Calculated properties

cubic silicon carbide (F-43m), in tension along [111], other stresses relaxed by r²SCAN → shortest Si–C bond length at peak stress among bonds present in the unstrained crystal 1.89 angstrom, largest separation of initially neighbouring silicon and carbon atoms at the highest stress reached 2.22 angstrom
the gas-phase reaction MoCp2 + SiH3OH → MoH(OSiH3)Cp2, second reactant: a molecular model of a lone silanol, in its smallest model; surface modeled: silica by transition-state theory with Eckart tunneling on ωB97M-V//ωB97X-D3(BJ) (remark: not checked against measurements; needs a change of spin, so may be far slower) → base-10 logarithm of the high-pressure-limit probability of reaction per collision on the singlet potential energy surface at 100 °C -11.9, base-10 logarithm of the high-pressure-limit probability of reaction per collision on the singlet potential energy surface at 200 °C -10.8, base-10 logarithm of the high-pressure-limit probability of reaction per collision on the singlet potential energy surface at 300 °C -10.0, base-10 logarithm of the high-pressure-limit probability of reaction per collision on the singlet potential energy surface at 400 °C -9.4
rupture of the Si–N bond of Si(NH2)3-N(SiH3)2 (a model cluster for silicon nitride) by a water molecule with the aid of the F⁻ anion in aqueous solution, 3 further explicit waters, etchant at 1 mol/L, associative path by PBE0-D3(BJ)/SMD//B3LYP-D4 (remark: this method missed its lab check) → free energy of the pre-reaction complex with respect to the isolated reactants at 25 °C 18.0 kJ/mol, Gibbs free energy of the first transition state (Si-O bond formation and 2 H transfers) relative to the separated reactants at 25 °C 83.4 kJ/mol, free energy of the adduct intermediate relative to the isolated reactants at 25 °C 8.9 kJ/mol, G(TS2) − ΣG(isolated reactants) for Si–N bond breaking with 2 H transfers at 25 °C 84.6 kJ/mol, G(product complex) − G(separated reactants) at 25 °C -15.5 kJ/mol
the reaction Rh(CH2CHCHCH2)* → Rh(CH2CHCCH2)* + H* on Rh(211) by rev-vdW-DF2 → d(C–H) at the transition state for the bond being cleaved 1.65 angstrom, rigid-slab imaginary frequency at the first-order saddle point, given as a positive number 783 cm^-1, transition-state net Bader charge of the adsorbate -0.11 e, ΔZPE‡ (forward) -0.14 eV
MoBr3 on Mo(110) with 8.0 preadsorbed O atoms per nm², 1.12 nm² cell by r2SCAN+rVV10//rev-vdW-DF2 (remark: the same calculation in rev-vdW-DF2 missed its lab check on clean surfaces; the layer rearranges into a higher form than its reference, and a lower one may exist) → energy of adsorption (negative = exothermic) -4.64 eV
amorphous HfO2 with 6.7 OH/nm², reaction [C4H9O3P]H* + HfI4 → [C4H9O3P]HfI3* + HI at a full inhibitor layer of butylphosphonic acid (bound by BuPO3H2 + OH* → PC4H10O3* + H2O; 3.3 per nm²), less one molecule per cell,, 1.19 nm² cell, gas at 10 Pa by transition-state theory on r2SCAN+rVV10 (remark: not checked against measurements; one patch of a glass that a learned potential made; with estimated vibrations) → log10(k_des/s⁻¹) of the gaseous product at 250 °C 8.2, log10 of the reaction probability per impingement at T = 250 °C 0.0
gaseous AlH(NMe2)2, name: bis(dimethylamido)hydridoaluminium by binary-encounter-Bethe (BEB) theory on Hartree-Fock orbitals with an ωB97M-V threshold (remark: not checked against measurements) → total ionisation cross section σ_ion for 70 eV electrons 18.7 Å², total ionisation cross section σ_ion for 100 eV electrons 18.2 Å², total ionisation cross section σ_ion for 200 eV electrons 14.3 Å², total ionisation cross section σ_ion for 500 eV electrons 8.35 Å², total ionisation cross section σ_ion for 1000 eV electrons 5.04 Å²
densified amorphous SiO2, one NH3 molecule, at one cell's bottleneck, in a ring of 8 Si and 8 O atoms, centred 1.9 Å from the nearest atom of the undisturbed glass, closest contact H to O 1.99 Å by PBE0-D3(BJ) on r2SCAN+rVV10 geometries (remark: not checked against measurements; the glass is a bond-switching model) → permeation energy barrier ΔE_perm (top of the easiest pathway through the glass, with the free gas as zero) 0.85 eV, percolation barrier for diffusion through the glass, measured from the deepest site 1.40 eV